First-principles data

Compound & Symmetry & Functional & Remark & Bulk modulus K [GPa] \\
\hline
Cd2Sc3Ag & P4/mmm & DFT-r2SCAN & - & 78 \\
La$_3$Sb$_2$S & #164 & PET-OMat-S (machine-learned potential) & - & 58 \\
TaSrNO$_2$ & #108 & MACE-MPA-0+D3(BJ) (machine-learned potential) & - & 166 \\
LaAu3 & P63/mmc & DFT-HSE06 & - & 83 \\
zirconium diselenide & #166 & r2SCAN+D3(BJ) & - & 33 \\
Cd$_3$MgS$_3$Se & #47 & DFT-PBEsol & - & 80 \\
Cs$_{2}$TaBr$_{3}$ClI$_{2}$ & Fmm2 & DFT-PBEsol & - & 11 \\
iron aluminum boride (Fe$_6$Al$_2$B) & #189 & MACE-MPA-0 (machine-learned potential) & - & 157 \\
yttrium platinum germanide (YPt$_2$Ge$_2$) & #129 & SevenNet-l3i5 (machine-learned potential) & doubtful: it relaxed to a cell whose proportions differ from the given one's by over 8% & 127 \\
SnZrHfS$_2$Se$_4$ & #8 & MACE-MPA-0+D3(BJ) (machine-learned potential) & - & 29 \\
barium hafnium oxide (Ba$_2$Hf$_3$O$_8$) & #12 & DFT-r2SCAN & - & 114 \\
Hg$_3$CdS$_2$SeTe & #38 & Stillinger-Weber (force field) & - & 55 \\
Hf2ZrCoCu2Al3 & Amm2 & PET-OMat-S (machine-learned potential) & - & 126 \\
Sn$_2$Si$_4$GeC & #6 & PET-OMat-S (machine-learned potential) & - & 74 \\
lanthanum oxide (La$_4$O) & #221 & DFT-HSE06 & - & 46 \\
Hf2TiN & Immm & DFT-PBEsol & - & 165 \\
hafnium tantalum niobium carbide (Hf$_2$Ta$_3$Nb$_3$C$_8$) & #12 & PET-OMat-S (machine-learned potential) & - & 281 \\
TiGeO$_4$ & #88 & DFT-r2SCAN & - & 211 \\
lanthanum zinc arsenide (LaZn$_2$As$_2$) & #164 & DFT-PBEsol & - & 76 \\
titanium indium sulfide (Ti$_2$InS) & #160 & DFT-PBEsol & - & 111 \\
antifluorite K2O & Fm-3m & AFQMC & - & 32 \\
W$_2$Pd intermetallic & #129 & PET-OMat-S (machine-learned potential) & - & 250 \\
Mo$_2$TaCN$_2$ & #187 & DFT-PBEsol & - & 372 \\
CaMgCu intermetallic & #57 & MACE-MPA-0 (machine-learned potential) & - & 35 \\
manganese cobalt germanide (MnCoGe) & #189 & DFT-r2SCAN & doubtful: it relaxed to a cell whose proportions differ from the given one's by over 8% & 140 \\
IrRhZnIn intermetallic & #215 & DFT-PBEsol & - & 203 \\
ScHfRuCo intermetallic & #216 & DFT-PBEsol & - & 172 \\
Co$_6$Fe$_3$Al$_2$In intermetallic & #71 & DFT-PBEsol & - & 202 \\
Fe$_4$Pd$_5$ intermetallic & #139 & MEAM (force field) & doubtful: the cell is unstable against strain in DFT & 170 \\
MgScGa & P63/mmc & MACE-MPA-0 (machine-learned potential) & - & 64 \\
Ti3NSe & Cmcm & DFT-PBEsol & - & 170 \\
UNiPt$_4$ intermetallic & #216 & MACE-MPA-0 (machine-learned potential) & - & 223 \\